DFT results

Formula, Case, Theory, Remark, NQCC C_Q for ¹⁷O [MHz]
amorphous InGaZnO4 with a low mass density of 5.53 g cm⁻³, "O atom (bonded to 2 In and 1 Zn at 1.87 to 2.13 Å), melt-quench model no. 2, without defects", LAK on r2SCAN geometries, such values missed their lab check; a learned potential made the glass, 5.04